First-principles data

Calculations on the B11 TiCu (101) surface (terminated by half a plane of Ti over Ti and, on the other side, terminated by half a plane of Ti over Cu) with r²SCAN yield an average surface energy of 2.36 J/m^2 and a mean direction-averaged surface stress (tensile positive) of 2.2 N/m.
Calculations on the (101) surface of In3GaSb4 in I-42m (ending in Sb over In, from the bulk band edges) with HSE06 yield a CBM depth below vacuum of 4.14 eV.
With r2SCAN with HSE06 band edges, we obtain for Mg(Ga) in spinel ZnGa₂O₄ (remark: further charges may be stable) a (-/0) charge transition level above the VBM of 0.95 eV and a (-/0) charge transition level below the CBM of 3.45 eV.
With r²SCAN, we obtain for the CaGeO₃ wollastonite (010) surface (terminated by Ge over CaO) an E_SS − E_V (filled surface states) of 0.49 eV, a lowest empty surface level below the bottom of the conduction band of 0.52 eV and a mean tensile surface stress (τ_11 + τ_22)/2 of 0.4 N/m.
Calculations on Li(Ca) in CaP₄O₁₁ in Cmce with r2SCAN with HSE06 band edges (remark: further charges may be stable) yield a number of unpaired electrons (q = 0) of 1 and a number of unpaired electrons (q = -1) of 0.00.
Calculations on V(Mg) in Mg₂ZnP₂ in P3m1 (Wyckoff 1b, x = 1/3, y = 2/3, z = 0.36, at the chemical potential limit most favourable to the defect) with r2SCAN with HSE06 band edges (remark: further charges may be stable) yield a charge-state +2 formation energy (E_F at the VB maximum) of 1.85 eV, a charge-state +1 formation energy (E_F at the VB maximum) of 2.50 eV and a charge-state -2 formation energy (E_F at the VB maximum) of 2.21 eV.
Calculations on the dilute limit of Al doping in La₄Rh₃ in I4̄3d with r²SCAN (remark: it replaces La; with a chemical potential of -0.28 eV for the replaced atom) yield a solution enthalpy referenced to the pure solute element of -0.08 eV.
Calculations on Oᵢ in CsNaTiO₃ in Cmcm (in the growth regime where the defect forms most readily) with r2SCAN with HSE06 band edges yield a charge-state +2 formation energy (E_F at the VB maximum) of 1.32 eV, a charge-state +1 formation energy (E_F at the VB maximum) of 1.13 eV, a charge-state 0 formation energy (E_F at the VB maximum) of 2.14 eV, a charge-state -1 formation energy (E_F at the VB maximum) of 5.03 eV and a charge-state -2 formation energy (E_F at the VB maximum) of 8.41 eV.
Calculations on Cd(Ag) in Sr₂YAg₅S₆ in C2/m (crystallographic site 4i, (x, y, z) = (0.35, 0, 0.04)) with r2SCAN with HSE06 band edges yield a number of unpaired electrons (q = +1) of 0.00, a number of unpaired electrons (q = 0) of 1 and a number of unpaired electrons (q = -1) of 0.00.
With r2SCAN+U, we obtain for the (10-1) surface of double perovskite Ca2FeOsO6 in P21/c (ending in half a plane of O over half a plane of O, O, Ca2FeOs, O, 2 O, 2 O and O) a local magnetic moment of the topmost Fe atoms of 3.17 Bohr magnetons and a local magnetic moment of the topmost Os atoms of 0.66 Bohr magnetons.
Calculations on V(Sr) in SrCa₂O₃ in P3̄m1 with r2SCAN with HSE06 band edges yield a full width at half maximum of the emission band at 300 K for electron capture at charge -1 of 0.58 eV.
Calculations on Fᵢ migration in rhombohedral LaAlO₃ (q=+1) with RPA+ on r2SCAN's orbitals (remark: r2SCAN's barrier changed by +0.34 eV from the smaller supercell to the larger, so it may not be converged in the cell's size; At the highest saddle the closed shell isn't the lowest electronic state; this method missed its lab check) yield a migration barrier in the (0 0 1) plane of 2.62 eV.
Calculations on BaFe₂O₄ in Cmc2₁ with r2SCAN+U yield a calculated bandgap of 3.57 eV.
With r2SCAN with HSE06 band edges, we obtain for V(O) in triclinic Ag₂Mo₂O₇ (crystallographic site 2i, (x, y, z) = (0.17, 0.05, 0.67)) (remark: further charges may be stable) a ZPL (h⁺ capture at q = +1) of 1.83 eV, a structural relaxation energy after a defect of charge +1 captures a hole of 0.98 eV, a mean energy of the phonons coupled to hole capture by a centre of charge +1 of 52 meV, a lower limit of the Huang-Rhys parameter for hole capture at q = +1 of 18.8, a ΔE_b (classical, nonradiative hole capture, q = +1) of 0.18 eV and a luminescence peak if a centre of charge +1 captures a hole radiatively of 0.85 eV.
With r²SCAN, we obtain for the Mg₄P₆N₁₂Se (211) surface in I4̄3m (terminated by half a plane of N over N, from the bulk band edges) a CBM depth below vacuum of 1.07 eV.
Calculations on a random solid solution of Ni₀.₂₅Fe₀.₇₅TiO₃ in R3̄ with r2SCAN+U yield a site-averaged size of the atomic-sphere spin moment on iron of 3.42 Bohr magnetons and a site-averaged size of the atomic-sphere spin moment on nickel of 1.70 Bohr magnetons.